A H interstitial complexed with a substitutional Ti impurity at the Ga site (H_i–Ti_Ga) in monoclinic gallium oxide (charge state +1, total spin 1/2, Ga site with CN = 6 (avg. Ga–O 2.00 Å), point group ≈ C1) was studied in r²SCAN on HSE06 geometries, where its spin population summed over all Ga atoms equals 0.03 electrons, its spin population summed over all H atoms equals 0.00 electrons, its spin population summed over all O atoms equals 0.07 electrons and its spin population summed over all Ti atoms equals 0.90 electrons.